DFT results

[rev-vdW-DF2 with HSE06 band edges] zircon-type HfO4Si, Ba_Si, μi = μi(pure element) for every species (remark: not converged with the cell's size; not checked against measurements): formation energy with the Fermi level at midgap = 8.31 eV, thermodynamically stable charge state at EF = E_VBM + Eg/2 = -2 e
[rev-vdW-DF2 with HSE06 band edges] GaP, Ir_Ga, μi = μi(pure element) for every species (remark: not checked against measurements): formation energy with the Fermi level at midgap = 1.64 eV, thermodynamically stable charge state at EF = E_VBM + Eg/2 = 0.00 e
[rev-vdW-DF2 with HSE06 band edges] ordered In0.75Al0.25As [P-43m], Pt_In, ordered alloy, chemical potentials referenced to the elemental phases (remark: not checked against measurements): formation energy with the Fermi level at midgap = 1.41 eV, thermodynamically stable charge state at EF = E_VBM + Eg/2 = 0.00 e
[rev-vdW-DF2 with HSE06 band edges] stibnite Sb2S3 [Pnma], interstitial Ta, with the pure elements as reservoirs (remark: a lower state may be missing; an unsure finite-size correction; not checked against measurements): formation energy with the Fermi level at midgap = -0.28 eV, thermodynamically stable charge state at EF = E_VBM + Eg/2 = 5 e
[HSE06] ordered GeSe0.75S0.25 [P-1], Cl_S, ordered alloy, chemical potentials referenced to the elemental phases (remark: not checked against measurements): formation energy with the Fermi level at midgap = 0.12 eV
[r2SCAN with HSE06 band edges] cubic O3Sc2 [Ia-3], Au_i, μi = μi(pure element) for every species (remark: a lower state may be missing; not checked against measurements): formation energy with the Fermi level at midgap = 5.67 eV, thermodynamically stable charge state at EF = E_VBM + Eg/2 = 1 e
[HSE06] MgZnO2 [Pmc21], Pd on Zn's site, an ordered alloy, with the pure elements as reservoirs (remark: a hybrid suits this metal reservoir poorly; not checked against measurements): formation energy with the Fermi level at midgap = 4.09 eV, thermodynamically stable charge state at EF = E_VBM + Eg/2 = 0.00 e, defect formation energy at the valence band maximum (q = +2) = 2.06 eV, defect formation energy at the valence band maximum (q = +1) = 2.55 eV, defect formation energy at the valence band maximum (q = 0) = 4.09 eV, defect formation energy at the valence band maximum (q = -1) = 7.15 eV
[rev-vdW-DF2 with HSE06 band edges] MgZn7Se8 [F-43m], B on Zn's site, an ordered alloy, on the 24g site with 4 Se neighbours at a mean 2.46 Å, with the pure elements as reservoirs (remark: not checked against measurements): formation energy with the Fermi level at midgap = 2.23 eV, thermodynamically stable charge state at EF = E_VBM + Eg/2 = 1 e
[HSE06] CaF2 [Fm-3m], Au on Ca's site, with the pure elements as reservoirs (remark: not checked against measurements): formation energy with the Fermi level at midgap = 10.00 eV, thermodynamically stable charge state at EF = E_VBM + Eg/2 = -1 e, defect formation energy at the valence band maximum (q = +3) = 6.48 eV, defect formation energy at the valence band maximum (q = +2) = 6.73 eV, defect formation energy at the valence band maximum (q = +1) = 7.59 eV, defect formation energy at the valence band maximum (q = 0) = 10.46 eV
[rev-vdW-DF2 with HSE06 band edges] ordered Ga0.125Al0.875N [Cm], Pd_Ga, ordered alloy, chemical potentials referenced to the elemental phases (remark: not checked against measurements): formation energy with the Fermi level at midgap = 5.39 eV, thermodynamically stable charge state at EF = E_VBM + Eg/2 = 0.00 e
[HSE06] ordered Mg0.5Zn0.5Se [P-4m2], Re_Mg, ordered alloy, chemical potentials referenced to the elemental phases (remark: a hybrid suits this metal reservoir poorly; not checked against measurements): formation energy with the Fermi level at midgap = 5.29 eV, thermodynamically stable charge state at EF = E_VBM + Eg/2 = 1 e, defect formation energy at the valence band maximum (q = +3) = 2.79 eV, defect formation energy at the valence band maximum (q = +2) = 2.94 eV, defect formation energy at the valence band maximum (q = +1) = 3.81 eV, defect formation energy at the valence band maximum (q = 0) = 5.50 eV
[rev-vdW-DF2 with HSE06 band edges] rhombohedral LaAlO3 [R-3c], Ti on Al's site, with the pure elements as reservoirs (remark: not checked against measurements): formation energy with the Fermi level at midgap = -0.51 eV, thermodynamically stable charge state at EF = E_VBM + Eg/2 = 1 e
[r2SCAN with HSE06 band edges] ordered Ga0.875Al0.125As [F-43m], Ni_Al, ordered alloy, chemical potentials referenced to the elemental phases (remark: not checked against measurements): formation energy with the Fermi level at midgap = 1.84 eV, thermodynamically stable charge state at EF = E_VBM + Eg/2 = -1 e
[HSE06] ordered Hf0.5Zr0.5O2 [P-1], Pt_Hf, ordered alloy, chemical potentials referenced to the elemental phases (remark: a hybrid suits this metal reservoir poorly; not checked against measurements): formation energy with the Fermi level at midgap = 10.52 eV, thermodynamically stable charge state at EF = E_VBM + Eg/2 = 0.00 e, defect formation energy at the valence band maximum (q = +2) = 9.65 eV, defect formation energy at the valence band maximum (q = +1) = 9.68 eV, defect formation energy at the valence band maximum (q = 0) = 10.52 eV, defect formation energy at the valence band maximum (q = -2) = 16.41 eV
[r2SCAN+rVV10 with HSE06 band edges] BiSbTe3 [P2/m], Pt_Sb, ordered alloy, chemical potentials referenced to the elemental phases (remark: an unsure finite-size correction; not checked against measurements): formation energy with the Fermi level at midgap = 0.40 eV, thermodynamically stable charge state at EF = E_VBM + Eg/2 = 1 e
[rev-vdW-DF2 with HSE06 band edges] α-AlF3 [R-3c], Pb_Al, μi = μi(pure element) for every species (remark: not converged with the cell's size; not checked against measurements): formation energy with the Fermi level at midgap = 8.07 eV, thermodynamically stable charge state at EF = E_VBM + Eg/2 = -1 e